Simulation summary

[r²SCAN+rVV10] Ru (0001), bare, full inhibitor layer of methoxytrimethylsilane (bound by SiMe3(OMe) → SiC4H11O* + ½ H2), lateral cell area 1.57 nm², 2.5 molecules per square nanometre (remark: a molecule has in effect broken): average Si-Ru bond length to the surface = 2.36 Å, average C-Ru bond length to the surface = 2.16 Å, average O-Ru bond length to the surface = 2.26 Å, average Bader charge on each molecule's largest adsorbed fragment = -0.40 e, supercell dipole moment change from the uninhibited surface, positive when the positive end points to the vacuum = 1.70 e Å